Calculated properties

According to MACE-MPA-0 (machine-learned potential), Mo4Ni3Rh3 (P3m1) has a ΔEf of 0.10 eV per atom.

According to SevenNet-l3i5 (machine-learned potential), Ca2Co2Cu (Immm) (remark: doubtful: it relaxed to a cell whose proportions differ from the given one's by over 8%) has an average volume per atom of 19.0 Å³/atom.

According to vdW-DF2, BGa4P4Sb (R3m) has a density of states within about 0.2 eV of the Fermi energy of 0.077 states/eV per atom.

At the r²SCAN+rVV10 level, Al4NiSn2Y (R-3m) shows a calculated band gap of 0.00 eV.